formula; symmetry; system; method; remark; result
β-Si3N4(0001) with 6.0 NH2 and 6.0 NH per nm²; -; "etch step (*N)2(*NH)Hf(NH2) + HCl(g) → (*N)2(*NH)HfCl + NH3(g) (HCl replacing NH2; Hf in place of the reacting Si atom; the site also has a dative bond to *NH), 1.50 nm² cell"; r²SCAN+rVV10; "the saddle covers only a later part of the step; the saddle may be that of another motion"; out-of-plane dipole change per cell at the transition state (relative to the surface before reaction, positive outwards) -0.29 e Å
gaseous Mo2Cl10 in the saturated vapor over solid Mo2Cl10; -; molecular crystal, space group P21/c, 4 formula units per primitive cell; r²SCAN+rVV10//rev-vdW-DF2; "the same calculation in rev-vdW-DF2 missed its lab check on differences between like compounds; melting and decomposition are ignored; the crystal's vibrations may need more k-points; the crystal's electronic state is unsure"; mol. frac. at temp. where VP is 1 Torr 7.6e-05
B diffusion along the Σ3 (110) twist grain boundary in bcc Mo; -; -; DFT (PBEsol); the same calculation in r2SCAN missed its lab check; segregation energy from the Mo lattice interior, most stable bulk site as reference (negative = stable segregation) -1.23 eV
amorphous ternary oxide containing gallium and zinc in a mole ratio of 1 to 1; -; O atom (bonded to 1 Ga and 2 Zn at 1.80 to 1.94 Å), pristine, quenched model 3; HSE06 on r²SCAN geometries; "such values missed their lab check; a learned potential made the glass"; electric quadrupole coupling constant C_Q of the O-17 nucleus 5.43 MHz
elementary step SiH3CH3* → SiH2CH3* + H* on the Co/Si-terminated CoSi(100) surface precovered by 1.3 iPr-amd nm⁻²; -; 1.56 nm² cell, iPr-amd: N,N'-diisopropylacetamidinate; rev-vdW-DF2; "this method missed its lab check on clean surfaces' barriers; it may split as it lands"; Ea from the adsorbed reactant 0.19 eV
the reaction Ni(CH3C(O)CHC(CH2)O)* → Ni* + CH3C(O)CHC(CH2)O* on Ni/Si-terminated NiSi(010) (axes b < a < c); -; -; harmonic transition-state theory on rev-vdW-DF2; this method missed its lab check on barriers; "log₁₀ of the forward rate constant kf (s⁻¹) at 200 °C 11.2; log₁₀ of the forward rate constant kf (s⁻¹) at 300 °C 11.7; log₁₀ of the forward rate constant kf (s⁻¹) at 400 °C 12.0; log10(k_rev/s⁻¹) at 300 °C, per site at unit coverages 4.6"
zircon-type ZrSiO4; -; complex formed by a H interstitial and a substitutional P impurity at the Si site, charge -2, atom: O with 2 Zr at 1.93 to 2.04 Å, 2.1 Å from the defect; PBEsol ΔSCF on r²SCAN geometries; such values missed their lab check; ΔEB(O 1s) relative to the perfect crystal -2.52 eV
theta-aluminum(III) oxide; C2/m; complex formed by an Al-site vacancy and a substitutional N impurity at the O site, charge +4, at a 3-fold site of O, Cs symmetry, local vibrational mode: the 2nd highest of 3; HSE06 at r²SCAN's lattice; "its lab check passed, but had no case like this; the structure may be metastable in r2SCAN"; harmonic vibrational frequency (100-site supercell, single k-point) 1501 cm-1
gas-phase abstraction MoHCp(CO)3 + CH3 → MoCp(CO)3 + CH4; -; -; r²SCAN-D4//ωB97X-D3(BJ); the same calculation in ωB97M-V missed its lab check on transition metals' reaction enthalpies; H(products) − H(reactants) at 298 K -138.9 kJ/mol
interstitial O near the interface of Al2O3 on 4H-SiC(0001); -; 0.4 Å into the amorphous Al2O3 from interface 2, the C face, (000-1), of 4H-SiC against Al2O3, bonded to 3 Si at charge +2, bonded to 2 Al + 1 C at charge -2; TASK; "one site in one model; a metastable level in HSE06; includes a wider rearrangement of the stack; the defect moves or rebonds away from this site; its depth differs with its charge; the same calculation in HSE06 missed its lab check"; "ε(+2/+1) − E_VBM, 4H-SiC 1.77 eV; ε(+1/0) − E_VBM, 4H-SiC 1.12 eV"
alpha-cristobalite SiO2 (101) surface carrying 4.9 × 10¹⁴ single silanols/cm²; -; "band of the C-C stretch of CH2 bonded to C and Si (mixed with the C-C stretch of CH3 bonded to C; rock of CH3 bonded to C; one mode per cell) at the reacting site after the step O-H* + Si(nPr)Cl3 → O-Si(nPr)Cl2* + HCl, A_cell = 1.6 nm²"; DFT (PBEsol); "not checked against measurements; the product may have lower forms; rough, from few k-points"; sum of the two in-plane components of the infrared intensity per cell 2.5 km/mol
beta-gallium sesquioxide; C2/m; complex formed by a substitutional Li impurity at the Ga site and a substitutional Cl impurity at the O site, charge 0, spin 1/2, on the Ga site with 4 O at a mean 1.84 Å and the O site with 3 Ga at a mean 1.91 Å, about C1 symmetry, nucleus: Ga with 4 O at 1.83 to 1.86 Å, 3.22 Å from the atom with the most spin; HSE06 hybrid DFT; the isotropic part lacks core polarization; "smallest-magnitude principal value of the ⁶⁹Ga hyperfine tensor -17.5 MHz; gallium-69 hyperfine parameter along the principal axis of second-strongest coupling -19.1 MHz; ⁶⁹Ga principal hyperfine coupling constant (largest in magnitude) -19.4 MHz"
bare non-crystalline HfO2; -; "surface O atom (bonded to H and 2 Hf; 0.4 Å below the adsorbate-free surface's top heavy atom) beside reacted HF (split into F (on Hf) and H (on O)), coverage 0.84 × 10¹⁴ cm⁻²"; r²SCAN on r²SCAN+rVV10 geometries; "one small patch, and a learned potential made the glass; other products may be lower"; "ground-state Bader charge of O -1.31 e; final-state partial charge on O from Bader analysis, including the charge of the core hole -0.82 e"
zinc-blende GaP; F-43m; Zn on Ga's site next to Zn on Ga's site, charge -1, spin 1/2, about C2v symmetry; DD-PBE0 on HSE06 geometries; probably depends on the cell's size; "total spin population on the Ga atoms 0.08 electrons; total spin population on the P atoms 0.86 electrons; total spin population on the Zn atoms 0.06 electrons"
aqueous-phase reaction of HF and H3O⁺ with the Si cluster model SiH2F-SiH3 that breaks the Si–Si bond; -; 3 additional explicit water molecules, 1 M preassociated etchant, associative pathway; PBE0-D3(BJ)/SMD//B3LYP-D4; this method missed its lab check; "Gibbs free energy of the reactant complex relative to the separated reactants at 25 °C 31.5 kJ/mol; Gibbs free energy change for forming the intermediate adduct from the separated reactants at 25 °C 47.0 kJ/mol; free energy of the second transition state (Si–Si bond breaking with hydrogen transfer) with respect to the isolated reactants at 25 °C 119.7 kJ/mol; free energy of the product complex with respect to the isolated reactants at 25 °C -67.5 kJ/mol"
amorphous ternary oxide containing gallium and zinc in a mole ratio of 1 to 2; -; "O atom (bonded to 1 Ga and 2 Zn; 2.52 Å from the defect) at an O vacancy (charge 0; the missing O was bonded to 4 Zn; nearest metals Zn at 1.7 Å, Zn at 1.8 Å, Zn at 2.0 Å, Zn at 3.1 Å and Zn at 3.3 Å)"; HSE06 on r²SCAN geometries; "such values missed their lab check; a learned potential made the glass"; electric quadrupole coupling constant C_Q of the O-17 nucleus 4.27 MHz